Q: What does PBEsol give for hexagonal Ti6CuTe2 [P-62m, hexagonal]?
A: The density of electronic states g(E) within roughly 0.2 eV on either side of the Fermi level is 0.709 states/eV per atom, the arithmetic mean of the Voigt and Reuss shear moduli is 63.80 GPa, the Young's modulus E in the Hill approximation is 164.2 GPa, the C11 is 224.1 GPa, the C12 is 100.8 GPa and the C13 is 80.38 GPa.

Task: estimate the HSE06 result for the neutral Hf vacancy (VHf) in tetragonal HfSn2SiO8 [I-4m2, tetragonal] (48 atoms per supercell, pure elements as reference) (remark: doubtful: it includes the strain energy of another functional's geometry).
Answer: defect formation enthalpy ΔH_f 19.58 eV

Q: What does HSEsol+SOC give for a two-dimensional crystal of monoclinic Zr2Pt3Se10 [C2/m, monoclinic] (thickness of 2 layers)?
A: The computed E_g (direct) is 1.094 eV.

Task: estimate the r2SCAN+D3(BJ)-ATM result for a substitutional P impurity at the O site (PO) (site 1 of 4) in orthorhombic CsB2TaO6 [Pmn2_1, orthorhombic] (1 of 24 replaced).
Answer: total spin magnetic moment of the cell 1 μ_B and largest single-site spin moment (m_max) 0.508 μ_B

Q: What does PBEsol give for monoclinic Sc6SiSe5 [C2/m, monoclinic]?
A: The E_form is -1.58 eV/atom.

Task: estimate the r2SCAN result for neutral interstitial Ge (Ge_i) in orthorhombic HfPtGe [Pnma, orthorhombic] (24 atoms per supercell, pure elements as reference).
Answer: defect formation enthalpy ΔH_f 5.96 eV

Q: What does r2SCAN give for tetragonal CrFeCo2 [I-4m2, tetragonal] (remark: doubtful)?
A: The density of electronic states g(E) within roughly 0.4 eV on either side of the Fermi level is 0.795 states/eV per atom, the spin polarisation of the electronic states near the Fermi level is -60.25 % and the largest single-site spin moment (m_max) is 2.959 μ_B.

Q: What does r2SCAN+rVV10 give for a (010) slab of monoclinic KAuCdS2 [P2/c, monoclinic] (10.7 Å slab)?
A: The surface energy per unit area is 0.63 J/m².